LDA run on monoclinic WMo2SnTe8 (Pm), 2D form, 2-layer finished: density of states within about 0.2 eV of the Fermi level = 0.480 states/eV per atom
optB86b-vdW run on Pd2GeSi (Pmc21), (010) surface, 6.3 Å film (remark: doubtful) finished: density of states within about 0.2 eV of the Fermi level = 0.330 states/eV per atom
PBEsol run on orthorhombic FeCoNi2 (Pmmm), (110) surface, 8.0 Å thin film finished: density of states within about 0.2 eV of the Fermi level = 0.866 states/eV per atom, spin polarisation near the Fermi level = -66.51 %, largest spin moment on one atom = 2.792 μB
PBE run on hexagonal RuIr (P-6m2) finished: density of states within about 0.2 eV of the Fermi level = 0.965 states/eV per atom, mean Fermi velocity = 5.110 10⁵ m/s
PBEsol run on CoHf, slab cut parallel to the (110) plane, around 9 angstroms thick, outermost hafnium swapped out for aluminum finished: density of states within about 0.2 eV of the Fermi level = 0.797 states/eV per atom, spin polarisation near the Fermi level = -12.69 %, largest spin moment on one atom = 0.603 μB
r²SCAN run on rocksalt niobium(IV) carbide (Fm-3m), (001) surface, 17.9 Å thin film finished: density of states within about 0.2 eV of the Fermi level = 0.365 states/eV per atom
LDA (VWN) run on FeCo3 (Pmmm) finished: density of states within about 0.2 eV of the Fermi level = 1.165 states/eV per atom, spin polarisation near the Fermi level = -37.88 %, largest spin moment on one atom = 2.393 μB
PBEsol run on trigonal TiCrAlC (P-3m1), (10-10) surface, 7.7 Å thin film (remark: doubtful) finished: density of states within about 0.2 eV of the Fermi level = 1.030 states/eV per atom